formula	symmetry	system	theory	result
Ga6PAs5	Cm	(010) surface, 17.9 Å film	HSE06@PBE	theoretical direct band gap 1.715 eV
tetragonal As2 O8 Sc1 Y1	I-4m2	neutral antisite As on the Sc sublattice, 48-atom cell, from the pure elements	r²SCAN	energy of formation 8.68 eV
hexagonal Pt1 Si1 Zr1(10-10)	P6₃mc	3.6 Å film	r²SCAN	γ_surf 2.17 J/m^2
AsPSe3	C2/m	-	rev-vdW-DF2	average volume per atom 23.0 Å³ per atom